Formula  Case  Theory  Remark  Result
4H-SiC(0001), with one H on each top Si atom, after replacing 3.1 H per nm² by Cl  reaction H(surface) + 1/2 Cl2(g) → Cl(surface) + 1/2 H2(g), 0.98 nm² cell  rev-vdW-DF2//r2SCAN+rVV10  r2SCAN+rVV10 missed its lab check on metals; on the hexagonally stacked one of this polytype's two terraces  mean energy of reaction for building up this coverage from zero -1.80 eV
theta-Al2O3  Mg at the Al position paired with Ga at the Al position (MgAl–GaAl), charge +1, spin 1, on the Al site with 4 O at a mean 1.77 Å and the Al site with 6 O at a mean 1.93 Å, about C1 symmetry, nucleus: Al with 4 O at 1.73 to 1.83 Å, 1.83 Å from the atom with the most spin  r2SCAN on HSE06 geometries  -  ²⁷Al nuclear quadrupole coupling constant (NQCC) 8.59 MHz; atomic spin population (Voronoi partitioning) -0.004 electrons